formula  symmetry  theory  remark  formation enthalpy [eV atom⁻¹]
CsTlF2  C2/m  DFT-PBEsol  -  -2.2
Pt3Au  Pmmm  WC  doubtful: it includes the strain energy of another functional's geometry  0.1
ordered Fe2CoSn0.5Si0.5  P-4m2  DFT-PBEsol  -  -0.2
FeMn3Co2Pt4  Amm2  DFT-r2SCAN  not the ground state  -0.3